DFT results

Al2 O6 Sr1 Zr1 (P4/mmm)
functional: DFT (PBE)
Debye temperature from elastic constants: 754.8 K

SnSSe (P3m1), P3m1 order with 10% unlike pairs
functional: PET-OMat-S+D3(BJ) (machine-learned potential)
atomic volume: 24.1 Å³ per atom

ordered CrS₀.₅Se₀.₅ (P4mm), on the lattice of Fe2SSe
functional: DFT-LDA
density of states N(E) averaged over approximately E_F ± 0.2 eV: 0.918 states/eV per atom
mean Fermi velocity ⟨v_F⟩: 2.371 10⁵ m/s
spin polarisation of the electronic states near the Fermi level: 44.82 %
largest atomic spin magnetic moment: 0.428 Bohr magnetons

In2GaAlSe6 (R3)
functional: RPBE
remark: doubtful
density of states N(E) averaged over approximately E_F ± 0.2 eV: 0.016 states/eV per atom

Au1 Bi1 Hg2 (F4̄3m)
functional: DFT (PBEsol)
remark: doubtful: the k-mesh, or the interpolation on it, may be too coarse
density of states N(E) averaged over approximately E_F ± 0.2 eV: 0.525 states/eV per atom
mean Fermi velocity ⟨v_F⟩: 7.851 10⁵ m/s

ordered Zr₀.₅Ti₀.₅Si₂ (Amm2)
functional: PW91
density of states N(E) averaged over approximately E_F ± 0.2 eV: 0.230 states/eV per atom

O5 Sn1 W1 (Pm)
functional: GW (G0W0 from PBE)
computed electronic band gap: 1.64 eV

antimony(V) fluoride (P6₃/mmc)
functional: r2SCAN meta-GGA
electron effective mass m*: 0.76 m_e

Al1 B3 N2 Sb2 (P3m1)
functional: SevenNet-0 (machine-learned potential)
lowest Γ-point phonon frequency excluding acoustic modes (imaginary reported as negative): -433.6 cm⁻¹

Al1 In1 P1 Sb1 (R3m), -2% biaxial strain in the (0001) plane
functional: DFT-LDA
out-of-plane strain ε_⊥ for the (0001) orientation: 1.301 %

ordered InP₀.₅As₀.₅ (R3̄m)
functional: MACE-MPA-0 (machine-learned potential)
stiffness matrix element C44: 37.04 GPa
Poisson's ratio (Voigt–Reuss–Hill average): 0.312
polycrystalline P-wave velocity: 4.207 km s⁻¹
v_t (polycrystal): 2.201 km s⁻¹
Debye temperature from elastic constants: 260.7 K

N6 Ti5 Zr1 (C2/m), -2% biaxial strain in the (001) plane
functional: GFN1-xTB (tight binding)
strain energy: 9.816 meV/atom
⟨σ_∥⟩ (tension positive): -9.060 GPa

AuLi2AsSe4 (P-42m)
functional: DFT (PBEsol)
ρ_calc: 5.256 g/cm^3
average nearest-neighbor distance: 2.440 Å
unit cell dimension a: 5.754 Å
lattice parameter c: 5.742 Å
mean Se-site bond distance (CN = 4): 2.491 Å

LaYAl2O6 (I-42m), +1% uniaxial strain along [001]
functional: SevenNet-l3i5 (machine-learned potential)
strain energy: 0.813 meV/atom
uniaxial stress σ (positive in tension): 2.418 GPa

orthorhombic copper germanium selenide (Imm2), -1.5% biaxial strain in the (001) plane
functional: DFT (PBE)
density of states N(E) averaged over approximately E_F ± 0.2 eV: 0.164 states/eV per atom
strain energy: 2.277 meV/atom
⟨σ_∥⟩ (tension positive): -1.073 GPa

Ce1 H6 Sr1 (R3̄m)
functional: DFT (PBEsol)
atomic volume: 9.9 Å³ per atom

ordered NbAs₀.₂₅P₀.₇₅ (Cc), Cc order with 38% unlike pairs
functional: DFT (PBEsol)
ρ_calc: 7.029 g/cm^3
average nearest-neighbor distance: 2.518 Å
unit cell dimension a: 9.477 Å
b: 9.477 Å
lattice parameter c: 6.150 Å
conventional unit cell angle β: 112.6 deg

B5 In1 N4 P2 (P3m1)
functional: DFT-LDA
atomic volume: 11.1 Å³ per atom

W2MoS3Se3, sheet, +3.6% uniaxial strain in its plane, at right angles to a shortest lattice vector, other dimensions held
functional: BLYP
remark: doubtful
IP: 5.09 eV

Sn2 Te8 Ti1 Zr1 (P2/m), -0.8% biaxial strain in the (100) plane
functional: PBE+D3(BJ)
density of states N(E) averaged over approximately E_F ± 0.4 eV: 0.552 states/eV per atom
strain energy: 0.882 meV/atom
⟨σ_∥⟩ (tension positive): -0.482 GPa

In3Te4 (R-3m), +2.4% biaxial strain in the (0001) plane, other dimensions held
functional: PBE+D3(BJ)
density of states N(E) averaged over approximately E_F ± 0.2 eV: 0.234 states/eV per atom
strain energy: 10.56 meV/atom
⟨σ_∥⟩ (tension positive): 2.216 GPa

orthorhombic dicadmium stannate
functional: MACE-MPA-0 (machine-learned potential)
ΔH_f: -1.48 eV/atom

3R-MoSSe, -1% uniaxial strain along [11-20]
functional: PBE+D3(BJ)
lowest Γ-point phonon frequency excluding acoustic modes (imaginary reported as negative): 206.1 cm⁻¹
direction-averaged optical dielectric constant: 14.03
n_avg (long-wavelength limit, mean over directions): 3.745

Al1 Fe8 Ta3 (P3m1)
functional: DFT (PBE)
ΔH_f: -0.23 eV/atom

Li6S2HCl (C2)
functional: HSE06@PBE
computed min. direct gap: 4.929 eV

ordered FeTe₀.₅Se₀.₅ (P4mm)
functional: rVV10
remark: not the ground state
atomic volume: 20.5 Å³ per atom

VZrSe4, sheet
functional: HSE06 hybrid DFT
largest atomic spin magnetic moment: 1.678 Bohr magnetons

Hf1 Si1 V2 (Fm3̄m)
functional: revPBE
remark: doubtful
density of states N(E) averaged over approximately E_F ± 0.2 eV: 0.957 states/eV per atom
mean Fermi velocity ⟨v_F⟩: 1.917 10⁵ m/s

HfV3Si8 (Amm2), +0.75% uniaxial strain along [001]
functional: DFT (PBEsol)
longest Hf–neighbour distance in the first coordination sphere: 2.837 Å
average strain perpendicular to the loading direction: -0.183 %

TaNbP2 (P-6)
functional: DFT (PBE)
atomic volume: 18.2 Å³ per atom

Al1 Ga1 In2 P4 (R3m)
functional: B3LYP
computed min. direct gap: 2.029 eV

Co1 Ni1 Si4 (P4/mmm)
functional: PET-MAD-S 1.6 (machine-learned potential)
lowest Γ-point phonon frequency excluding acoustic modes (imaginary reported as negative): 195.5 cm⁻¹